Computed values

We ran r2SCAN on La2N2S (space group C2/c) and found that its rms vibrational amplitude of La in the a direction at 298 K is 0.076 angstrom, its RMS atomic displacement (La, b axis, 298 K) is 0.077 angstrom, its square root of the c-axis mean-square displacement (MSD) of La at 298 K is 0.074 angstrom, its rms vibrational amplitude of N in the a direction at 298 K is 0.091 angstrom, its RMS atomic displacement (N, b axis, 298 K) is 0.086 angstrom and its square root of the c-axis mean-square displacement (MSD) of N at 298 K is 0.085 angstrom.

We ran HSE06 + SOC on CB electrons in GaVO₄ (gallium orthovanadate) (space group No. 82) and found that its Seebeck coefficient at 900 K and a carrier concentration of 1e+18 cm⁻³ is -730 uV/K, its Seebeck coefficient at 900 K and a carrier concentration of 1e+19 cm⁻³ is -532 uV/K, its Seebeck coefficient at 900 K and a carrier concentration of 1e+20 cm⁻³ is -335 uV/K and its Seebeck coefficient at 900 K and a carrier concentration of 1e+21 cm⁻³ is -153 uV/K.

We ran r2SCAN on HfO2 (space group Pca21) and found that its maximum polar LO phonon wavenumber is 789 cm⁻¹.

When La2Br5 (space group P21/m) is calculated with r2SCAN+rVV10, the gravimetric heat capacity at constant volume (298 K) is 0.251 J/g·K.